DFT results

monoclinic ZrO2 (P21/c), La on Zr's site next to Sc on Zr's site, charge -1, spin 1/2, about C1 symmetry, nucleus: Zr with 7 O at 2.03 to 2.35 Å, 3.84 Å from the atom with the most spin | r2SCAN on HSE06 geometries (remark: this charge is never the stable one; the isotropic part is numerically unsure by about 3 MHz; the isotropic part lacks core polarization; in a test radical the isotropic part was over 25% off the all-electron value) | isotropic component of the ⁹¹Zr hyperfine tensor: -0.97 MHz